| compound | space group | theory | remark | highest Γ-point phonon frequency [1/cm] |
|---|---|---|---|---|
| AgCoTe$_4$ | No. 10 | SevenNet-l3i5 (machine-learned potential) | without LO-TO splitting | 230 |
| Co2TaSi3 | P-4m2 | DFT (PBEsol) | without LO-TO splitting | 375 |